formula	symmetry	method	computed direct band gap [eV]	experimental value
GeO2	I41/amd	PBE0	5.625	GeO2 (rutile, P42/mnm): optical gap 5.35 eV (direct-allowed transition)